Simulation summary

The Ti-Mg pair (TiSi–MgSi) in β-Si3N4 (charge -2, C1 symmetry) was studied in HSE06 at r2SCAN's lattice, where its ⟨d(Mg–N)⟩ over 4 N neighbors of the defect Mg equals 1.948 angstrom.